1. gas-phase dissociative ionization e⁻ + GeHEt3 → GeEt3 + H⁺ + 2 e⁻: CCSD(T)//ωB97X-D3(BJ) (remark: not checked against measurements) thermochemical threshold energy at 0 K 17.26 eV
2. 5-atom Ta nanocluster on bare Si-Co-Si-terminated CoSi2(111), unreacted with the surface: r²SCAN+rVV10 (remark: this method missed its lab check; a larger cell may hold a lower, longer shape) energy of the heaped or upright form less the flat-lying form 0.46 eV
3. polar orthorhombic (Pca21) ZrO2 with La on 6.25% of the cation sites and compensating vacancies on 1.56% of the O sites, (111) film at -1% biaxial strain, one quasi-random Zr30La2O63 cell, uniform polarization reversal with the polar and spacer layers swapping roles: HSE06 on r²SCAN+rVV10 geometries (remark: not checked against measurements) switching barrier 36.2 meV per formula unit
4. amorphous In-Ga oxide (In:Ga = 1:1), O atom (bonded to 2 In and 1 Ga; 2.14 Å from the defect) at interstitial H (charge +1; as a hydroxyl; nearest metals Ga at 2.5 Å, In at 2.6 Å, Ga at 2.6 Å, Ga at 2.7 Å and In at 2.8 Å): HSE06 on r²SCAN geometries (remark: such values missed their lab check; a learned potential made the glass; includes a lasting rearrangement of the glass) quadrupole coupling C_Q of ¹⁷O 5.53 MHz
5. amorphous Ga-Zn oxide (Ga:Zn = 2:1), Ga atom (bonded to 4 O; 3.86 Å from the defect) at an O vacancy (charge 0; the missing O was bonded to 2 Ga and 1 Zn; nearest metals Ga at 1.5 Å, Ga at 1.5 Å, Zn at 2.3 Å, Ga at 2.9 Å and Ga at 3.3 Å): DFT-r2SCAN (remark: such values missed their lab check; a learned potential made the glass) quadrupole coupling C_Q of ⁷¹Ga 15.2 MHz, field-gradient asymmetry η 0.31
6. amorphous SnO2, reaction Sn-O + H2 → Sn-H + H-O of one molecule with one Sn-O bond, at one 2.05 Å bond picked for a low transition state, with the attacked Sn bonded to 5 O, and the leaving O to 3 Sn at angles of 102° and 131° to the bond: PBE0-D3(BJ) on r²SCAN+rVV10 geometries (remark: the same calculation in r2SCAN+rVV10 missed its lab check on reaction energies; a learned potential made the glass; other bonds change too; the search is unsure in glasses with a metal; reducing the cations instead may be far more favourable; the attacked bond doesn't fully break) reaction energy (from the free gas and the empty glass, negative if favourable) -0.83 eV
7. (Ga, Gd) co-doped layered hexagonal AlN with 16.7% Ga and 16.7% Gd on the cation sites, layers held flat, stress-free, one quasi-random Al32Ga8Gd8N48 cell: r²SCAN+rVV10 (remark: not checked against measurements) lattice constant a 3.426 Å, lattice constant c 4.436 Å
8. gaseous Zr(OMe)4(NCMe), name: (acetonitrile)tetramethoxozirconium: binary-encounter-Bethe (BEB) theory on Hartree-Fock orbitals with an ωB97M-V threshold (remark: not checked against measurements) peak total electron-impact ionization cross section 27.9 Å², electron energy at the peak of the ionization cross section 84 eV
9. Re at the Σ5 (001) twist grain boundary in fcc Rh, substituting on the most compressed Rh site, one solute atom per 0.72 nm²: DFT-r2SCAN (remark: this method missed its lab check) segregation energy from a substitutional site in bulk Rh (negative if bound) 0.04 eV
10. a Si dangling bond (backed by two O and one Si) near the interface of SiO2 on Si(111), 1.4 Å into the amorphous SiO2 from interface 1, total charge +1, reaction: Si-H + H in a bond of the channel → bare Si + H2: DFT-r2SCAN (remark: one path at one site in one model; the reactants have a lower arrangement; the same calculation in HSE06 missed its lab check) forward barrier 1.18 eV, reaction energy (final less initial state) 0.19 eV
11. Sb_i in amorphous TiB2, relaxed from the largest voids, mean over sites: PBEsol on r²SCAN geometries (remark: the same calculation in r2SCAN missed its lab check; a learned potential made the glass; the glass settled further at some sites; other atoms move most in some hops; single hops understate the barrier to diffusion) barrier of the easiest single hop 3.60 eV
12. 4H-CSi, complex formed by substitutional F on the C site and substitutional vanadium on the Si site, 4H polytype, charge 0, spin 1, on the hexagonal site of Si and the quasi-cubic site of C, about Cs symmetry, nucleus: Si with 4 C at 1.86 to 1.89 Å, 3.05 Å from the atom with the most spin, mean of 2 alike: PBEsol on HSE06 geometries net spin on the atom (in its Voronoi cell) 0.008 electrons
13. a shorted capacitor of polar (Pca21) Hf0.5Zr0.5O2 (111) between Re(0001) electrodes, 6 cation planes thick, ordered alloy, hcp Re strained to fit the film, abrupt single-domain model, polarization counted from cubic fluorite, at the interface that the polarization points toward: r²SCAN+rVV10 (remark: not checked against measurements) areal density of contacts from the film's Zr to the electrode's Re 17.7 per nm², shortest length of contacts from the film's Zr to the electrode's Re 3.14 Å, mean length of contacts from the film's Zr to the electrode's Re 3.47 Å
14. tetragonal (P42/nmc) Hf0.5Zr0.5O2 with Y on 12.5% of the cation sites and F on 6.25% of the anion sites, stress-free, one quasi-random Hf14Zr14Y4O60F4 cell: r²SCAN+rVV10 mean Bader charge of Y 2.26 e, mean Bader charge of Hf 2.73 e, mean Bader charge of Zr 2.70 e, mean Bader charge of O -1.36 e, mean Bader charge of F -0.81 e
15. gas-phase silylation reaction ReCl5 + SiH2Cl2 → Re(SiHCl2)Cl4 + HCl: ωB97X-D3(BJ) (remark: an atom bridges the metal and another atom in the product) Re-Si distance (new bond in the first product) 2.42 Å, Re-Si Mayer bond order (new bond in the first product) 0.88, Hirshfeld charge on the Re in the first product 0.31 e
16. monoclinic O2Zr (space group P21/c), N_O-Si_Zr, charge -1, at a 4-fold site of O, C1 symmetry, local vibrational mode: the 3rd highest of 3, shared by the defect's Si and N: DFT-r2SCAN (remark: its lab check passed, but had no case like this; may lie within the host's longitudinal optical band) harmonic wavenumber 821 cm-1
17. NH2/NH-terminated β-Si3N4(0001) (6.0 NH2 nm⁻², 6.0 NH nm⁻²), band of the scissor of NH2 bonded to Si (2 modes per cell) at the reacting site after the step N-H* + Ru(EtCp)(dmpd) → N-Ru(EtCp)* + Hdmpd (dmpd = 2,4-dimethylpentadienyl), 1.5 nm² cell: r²SCAN+rVV10 (remark: such values missed their lab check in r2SCAN+rVV10; the product may have lower forms) harmonic wavenumber of the band's lowest mode 1507 cm-1, harmonic wavenumber of the band's highest mode 1511 cm-1
18. wurtzite AlN (space group P63mc), Be on Al's site next to Ge on Al's site, charge 0, atom: Be with 4 N at 1.80 to 1.92 Å, part of the defect: PBEsol ΔSCF on r²SCAN geometries (remark: such values missed their lab check, which had only other elements) core-level Be 1s binding-energy shift (relative to Be on Al's site at charge -1) 0.55 eV
19. the transition state of the gas-phase silylation Ni(Me-amd)2 + SiH4 → Ni(Me-amd)(SiH3) + HMe-amd, triplet path; HMe-amd: N,N'-dimethylacetamidine, Me-amd: N,N'-dimethylacetamidinate: ωB97X-D3(BJ) H-N distance (forming bond) 1.38 Å, H-N Mayer bond order (forming bond) 0.26
20. reaction Cu(P(CH3)3)(acac)* + H* → Cu(P(CH3)3)* + Hacac* on Al/Cu-terminated θ-CuAl2(101), Hacac: acetylacetone (enol), acac: acetylacetonate: harmonic transition-state theory on RPBE//rev-vdW-DF2 (remark: only an estimate, as no saddle converged) log10 of the forward rate constant in s⁻¹ (200 °C, per site at unit coverages) 2.8, log10 of the forward rate constant in s⁻¹ (300 °C, per site at unit coverages) 4.5, log10 of the forward rate constant in s⁻¹ (400 °C, per site at unit coverages) 5.8, log10 of the backward rate constant in s⁻¹ (300 °C, per site at unit coverages) 7.3
21. clean Cu(111), C atom (bonded to 3 H and O; one of 4 alike) of intact adsorbed Sn(OMe)4, coverage 1.14 per nm²: r²SCAN+rVV10 (remark: partly dissociated, with a bond stretched by over 18%) shortest bond length C-H 1.09 Å, longest bond length C-H 1.10 Å, bond length C-O 1.42 Å, height above the adsorbate-free surface's top heavy atom 4.9 Å
22. bare Ge(100) slab with p(2×2) dimer buckling, C atom (bonded to O and 2 C, and to Ge of the surface) of intact adsorbed hexafluoroacetylacetone (enol), coverage 0.78 per nm²: r²SCAN on r²SCAN+rVV10 geometries Bader charge of C (ground state) 0.33 e, Bader charge of C (with the core hole, counting its charge) -0.57 e, adsorbate's gain of Bader electrons with the core hole (which overstates the charge transfer) 0.49
23. polar orthorhombic (Pca21) ZrO2 with Zn on 3.12% of the cation sites and compensating vacancies on 1.56% of the O sites, (001) film at +2% biaxial strain, one quasi-random Zr31ZnO63 cell: DFT (LDA) (remark: not checked against measurements) lattice constant a 5.310 Å, lattice constant b 5.114 Å, lattice constant c 4.978 Å
24. wurtzite BeO, B_Be, net spin 0 μB at charge -3 and 1 μB at charge -4, in a metastable form at charge -4: DD-r²SCAN (remark: the same atoms are lower as another defect; an unsure charge correction; such values missed their lab check) relaxation energy (charge -3, from the geometry of charge -4) 2.32 eV, relaxation energy (charge -4, from the geometry of charge -3) 1.79 eV